How well do first-principles methods describe AlSeI (P21/m)?

Density: calculated: r2SCAN+rVV10 3.97 g/cm³ | measured: 3.3 g/cm³ (monoclinic)